Calculated properties

Calculations on VPbS$_2$ [P6$_3$/mmc, #194] (-2% biaxial strain in the (11-20) plane) with rev-vdW-DF2 yield a strain energy of 9.887 meV per atom and a mean in-plane normal stress in the tension-positive convention of -3.986 GPa.